DFT results

formula; case; functional; remark; result
a-In-Ga-O (cation ratio In:Ga = 2:1); "O atom (bonded to 2 In and 1 Ga; 3.12 Å from the defect) at an O vacancy (charge 0; the missing O was bonded to 3 In and 1 Ga; nearest metals In at 2.0 Å, In at 2.1 Å, In at 2.1 Å, Ga at 2.3 Å and Ga at 4.0 Å)"; r²SCAN; "such values missed their lab check; a learned potential made the glass; it may ionize in a larger cell"; "C_Q(¹⁷O) 4.40 MHz; EFG tensor asymmetry 0.09"
a-In-Ga-O (cation ratio In:Ga = 1:5); O atom (bonded to 3 Ga at 1.87 to 1.91 Å), non-defective cell, melt-quench realization 3; r2SCAN with semicore states; "such values missed their lab check; a learned potential made the glass"; C_Q(¹⁷O) 5.99 MHz
amorphous In-Ga-Zn oxide (In:Ga:Zn = 3:2:1); O atom (bonded to 2 In and 2 Ga at 1.94 to 2.29 Å), defect-free, quenched sample 7; LAK on r2SCAN geometries; "such values missed their lab check; a learned potential made the glass"; C_Q(¹⁷O) -2.78 MHz
amorphous Ga-Zn oxide (Ga:Zn = 1:1); "O atom (bonded to 3 Ga; 3.03 Å from the defect) at an O vacancy (charge 0; the missing O was bonded to 2 Ga and 1 Zn; nearest metals Ga at 1.5 Å, Ga at 1.6 Å, Zn at 2.3 Å, Zn at 3.3 Å and Ga at 3.6 Å)"; HSE06 on r2SCAN geometries; "such values missed their lab check; a learned potential made the glass"; C_Q(¹⁷O) 5.17 MHz